Q: What does LAK on r2SCAN geometries give for a Zn atom (neighbours O at 1.87, 1.95 and 2.02 Å; H at 1.64 Å; nearest metal Zn at 2.75 Å; 1.64 Å from the defect) at an O vacancy holding one H (charge +1; as H on metal; the missing O was bonded to 4 Zn; nearest metals Zn at 1.7 Å, Zn at 2.0 Å, Zn at 2.4 Å, Zn at 2.6 Å and Zn at 3.4 Å) in amorphous indium zinc oxide with an atomic In:Zn ratio of 1:3 (remark: such values missed their lab check; a learned potential made the glass; includes a lasting rearrangement of the glass)?
A: The electric quadrupole interaction constant C_Q(⁶⁷Zn) is 17.4 MHz and the ηQ is 0.46.

Task: estimate the r²SCAN result for a Zn atom (bonded to 4 O; 3.78 Å from the defect) at an O vacancy holding one H (charge +1; as H on metal; the missing O was bonded to 1 Ga and 3 Zn; nearest metals Ga at 1.7 Å, Zn at 1.9 Å, Zn at 2.5 Å, Zn at 2.6 Å and Zn at 3.2 Å) in amorphous InGaZnO_x (In/Ga/Zn molar ratio 1/1/4) (remark: such values missed their lab check; a learned potential made the glass; includes a lasting rearrangement of the glass).
Answer: electric quadrupole interaction constant C_Q(⁶⁷Zn) 11.6 MHz and ηQ 0.45

Task: estimate the r²SCAN result for a Zn atom (bonded to 4 O; 3.15 Å from the defect) at an O vacancy (charge 0; the missing O was bonded to 2 In, 1 Ga and 1 Zn; nearest metals In at 1.8 Å, Zn at 1.9 Å, Ga at 2.2 Å, In at 2.7 Å and Zn at 3.2 Å) in amorphous form of InGaZnO4 (remark: such values missed their lab check; a learned potential made the glass).
Answer: electric quadrupole interaction constant C_Q(⁶⁷Zn) 23.1 MHz and ηQ 0.73

Task: estimate the r²SCAN result for a Zn atom (bonded to 4 O; 3.20 Å from the defect) at an O vacancy (charge +2; the missing O was bonded to 1 Ga and 2 Zn; nearest metals Zn at 2.0 Å, Ga at 2.0 Å, Zn at 2.5 Å, Zn at 3.2 Å and Ga at 3.2 Å) in amorphous gallium zinc oxide with an atomic Ga:Zn ratio of 1:5 (remark: such values missed their lab check; a learned potential made the glass).
Answer: electric quadrupole interaction constant C_Q(⁶⁷Zn) 25.6 MHz and ηQ 0.65

Q: What does LAK on r2SCAN geometries give for a Zn atom (bonded to 4 O; 3.84 Å from the defect) at an O vacancy (charge 0; the missing O was bonded to 1 In, 1 Ga and 2 Zn; nearest metals Zn at 1.6 Å, In at 1.9 Å, Zn at 2.3 Å, Ga at 2.5 Å and Zn at 3.2 Å) in amorphous InGaZnO_x (In/Ga/Zn molar ratio 1/1/2) (remark: such values missed their lab check; a learned potential made the glass; it may ionize in a larger cell; includes a lasting rearrangement of the glass; the sign means little, as η is near 1)?
A: The electric quadrupole interaction constant C_Q(⁶⁷Zn) is 20.8 MHz.

Task: estimate the LAK on r2SCAN geometries result for a Zn atom (bonded to 5 O; 3.67 Å from the defect) at interstitial H (charge -1; as H on metal; nearest metals In at 1.8 Å, In at 1.9 Å, Ga at 2.8 Å, In at 3.4 Å and Ga at 3.5 Å) in amorphous In-Ga-Zn oxide (In:Ga:Zn = 2:1:1) (remark: such values missed their lab check; a learned potential made the glass; usually not the lowest form at this charge).
Answer: electric quadrupole interaction constant C_Q(⁶⁷Zn) -38.9 MHz

Task: estimate the LAK on r2SCAN geometries result for a Zn atom (neighbours O at 1.94, 1.98 and 2.11 Å; H at 1.63 Å; nearest metal Ga at 3.00 Å; 1.63 Å from the defect) at an O vacancy holding one H (charge -1; as H on metal; the missing O was bonded to 1 In, 1 Ga and 2 Zn; nearest metals Ga at 1.5 Å, Zn at 1.9 Å, Zn at 2.6 Å, In at 2.7 Å and Ga at 3.6 Å) in amorphous In-Ga-Zn oxide (In:Ga:Zn = 1:3:2) (remark: such values missed their lab check; a learned potential made the glass; it may ionize in a larger cell; metals trap two of the electrons, and in HSE06 such forms are almost never as stable as charge +1).
Answer: electric quadrupole interaction constant C_Q(⁶⁷Zn) -22.0 MHz and ηQ 0.29

Task: estimate the LAK on r2SCAN geometries result for a Zn atom (bonded to 4 O at 1.98 to 2.13 Å) in amorphous indium zinc oxide with an atomic In:Zn ratio of 1:5 (defect-free, quenched sample 1) (remark: such values missed their lab check; a learned potential made the glass).
Answer: electric quadrupole interaction constant C_Q(⁶⁷Zn) 21.4 MHz

Q: What does LAK on r2SCAN geometries give for a Zn atom (bonded to 4 O; 2.95 Å from the defect) at an O vacancy holding one H (charge -1; as H on metal; the missing O was bonded to 1 In and 2 Zn; nearest metals Zn at 1.8 Å, In at 2.1 Å, Zn at 2.8 Å, Zn at 2.8 Å and Zn at 3.0 Å) in amorphous InGaZnO_x (In/Ga/Zn molar ratio 1/3/6) (remark: such values missed their lab check; a learned potential made the glass; it may ionize in a larger cell; metals trap two of the electrons, and in HSE06 such forms are almost never as stable as charge +1)?
A: The electric quadrupole interaction constant C_Q(⁶⁷Zn) is -19.2 MHz.

Task: estimate the r²SCAN result for a Zn atom (bonded to 4 O at 1.87 to 2.16 Å) in amorphous InGaZnO_x (In/Ga/Zn molar ratio 2/1/3) (defect-free, quenched sample 1) (remark: such values missed their lab check; a learned potential made the glass).
Answer: electric quadrupole interaction constant C_Q(⁶⁷Zn) -33.7 MHz and ηQ 0.51

Task: estimate the r2SCAN with semicore states result for a Zn atom (bonded to 4 O at 1.95 to 2.08 Å) in amorphous InGaZnO_x (In/Ga/Zn molar ratio 2/2/1) (defect-free, quenched sample 1) (remark: such values missed their lab check; a learned potential made the glass).
Answer: electric quadrupole interaction constant C_Q(⁶⁷Zn) 29.2 MHz

Q: What does LAK on r2SCAN geometries give for a Zn atom (bonded to 4 O; 3.99 Å from the defect) at an O vacancy holding one H (charge +1; as H on metal; the missing O was bonded to 4 In; nearest metals In at 1.9 Å, In at 2.3 Å, In at 2.3 Å, In at 2.4 Å and In at 3.8 Å) in amorphous In-Ga-Zn oxide (In:Ga:Zn = 5:1:6) (remark: such values missed their lab check; a learned potential made the glass)?
A: The electric quadrupole interaction constant C_Q(⁶⁷Zn) is -14.7 MHz.